First-principles data

[r2SCAN meta-GGA] HfZrCN (space group P3m1), neutral Hf antisite on the Zr site (site 2 of 3), 36-atom host supercell, chemical potentials taken from the elemental phases: formation energy = -0.07 eV
[HSE06 hybrid DFT] YAu2 (space group I4/mmm), substitutional Zn on the Au site, substitution level 1/18: density of states within about 0.4 eV of the Fermi level = 0.297 states/eV per atom
[PET-OMAD-S (machine-learned potential)] Ca3Al2Ge4 (space group C2/m), (110) face, 11.5 Å thick: surface energy = 0.82 J/m2
[DFT (PBEsol)] Ir4Ni5 (space group I4/mmm), (100) face, 7.8 Å thick: work function = 4.80 eV
[MS0] ScPt2In, slab model of the (110) surface, thickness ~9 Å, Ga replacing the outermost In atoms: theoretical band gap = 0.00 eV
[DFT (PBEsol)] Ba2V3O9 (space group P21), substitutional Br on the vanadium site (site 2 of 3), substitution level 1/6: net spin moment of the cell = 2 μB, largest spin moment on one atom = 0.863 μB
[N12] YRh2Sn (space group P63/mmc), (10-10) face, 11.5 Å thick: work function = 3.56 eV
[vdW-DF] Ti3TaAl8 (space group Amm2), substitutional Ag on the Ti site (site 1 of 3), substitution level 1/9: density of states within about 0.4 eV of the Fermi level = 0.430 states/eV per atom
[optB88-vdW] NbIr4Al5 (space group P4/mmm), (110) face, 8.4 Å thick (remark: doubtful: it includes the strain energy of another functional's geometry): surface energy = 1.97 J/m2
[r2SCAN meta-GGA] NiAu2Ag3Pd6In3 (space group Cm): density = 11.48 g/cm³, mean distance to the nearest neighbour = 2.742 Å, lattice constant a = 5.120 Å, lattice constant b = 8.882 Å, lattice constant c = 11.32 Å, β of the conventional cell = 98.62 °
[GAM] zircon-type thulium vanadate, (110) face, 5.0 Å thick (remark: doubtful: it includes the strain energy of another functional's geometry): surface energy = 0.52 J/m2
[r²SCAN+rVV10+SOC] Hf2PtNiSi2 (space group R3m), substitutional Ag on the Pt site, substitution level 1/4: substitution energy = 3.61 eV